Simulation summary

Compound; Space group; Case; Method; Remark; Result
gallium-I(010) surface; -; 11.6 Å slab; MS2; doubtful; density of states within about 0.2 eV of the Fermi energy 0.560 states/eV per atom
cubic EuS (europium sulfide); Fm-3m, no. 225; (001) surface, 11.4 Å slab; DFT-PBE; doubtful; "density of states within about 0.2 eV of the Fermi energy 0.735 states/eV per atom; spin polarization ratio near the Fermi energy 81.79 %"
trigonal Ir₂AlSi₂(10-10) surface; P-3m1, no. 164; 3.6 Å slab; DFT-PBEsol; -; density of states within about 0.2 eV of the Fermi energy 0.743 states/eV per atom
tetragonal LiGe(001) surface; I4₁/amd, no. 141; 11.4 Å slab; DFT-PBE; doubtful; density of states within about 0.2 eV of the Fermi energy 0.193 states/eV per atom
orthorhombic S (sulfur); Cmmm, no. 65; -; DFT-PBE; -; "density of states within about 0.2 eV of the Fermi energy 0.462 states/eV per atom; mean magnitude of the group velocity on the Fermi surface 14.62 10⁵ m/s"
AlRu; -; film, in (110) orientation,, thickness: approx. 8 Å; PW91; -; density of states within about 0.2 eV of the Fermi energy 0.864 states/eV per atom
α-tungsten(110) surface; -; 4.5 Å slab; PW91; -; density of states within about 0.2 eV of the Fermi energy 0.947 states/eV per atom
WC-type NbN; P-6m2; (11-20) surface, 7.3 Å film; DFT-PBEsol; -; density of states within about 0.2 eV of the Fermi energy 0.575 states/eV per atom